{"formula": "fluorine-modified reconstructed m-HfO2(001), with O replaced by 2 F (8.5 per 100 Å²)", "case": "recoil ejection of HfF from the surface, outward-normal kick to the whole HfF group, 1 Hf-O and 5 Hf-F bonds to the surface, Hf 1.57 Å below the highest atom, 1.06 nm² cell, 0 K", "xc": "r²SCAN molecular dynamics", "remark": "not checked against measurements", "estimated outward kinetic energy E_k retained by HfF4 after ejection by a recoil of 6.698 eV [eV]": 0.45, "estimated outward kinetic energy E_k retained by HfF4 after ejection by a recoil of 7.066 eV [eV]": 0.76, "estimated outward kinetic energy E_k retained by HfF4 after ejection by a recoil of 10.92 eV [eV]": 4.16, "estimated outward kinetic energy E_k retained by HfF4 after ejection by a recoil of 18.2 eV [eV]": 11.29, "estimated outward kinetic energy E_k retained by HfF4 after ejection by a recoil of 30.34 eV [eV]": 20.65}